[r²SCAN] amorphous InGaZnO4 (cooled at 270 K/ps), O atom (bonded to 1 In, 1 Ga and 1 Zn; to 1 In, 1 Ga and 2 Zn without the defect; 1.70 Å from the defect) at interstitial H (charge +1; as a hydroxyl; nearest metals Zn at 2.3 Å, In at 2.6 Å, Ga at 2.6 Å, Zn at 2.7 Å and In at 3.0 Å) (remark: such values missed their lab check; a learned potential made the glass): nuclear quadrupole coupling constant C_Q of ¹⁷O = 3.89 MHz, asymmetry parameter η of the electric field gradient tensor = 0.29